First-principles data

Calculations on monoclinic Mo$_{2}$Re$_{2}$S$_{5}$Te$_{3}$ (Pm) with HSE yield a DOS within ~0.4 eV of E$_{F}$ of 0.321 states/eV per atom.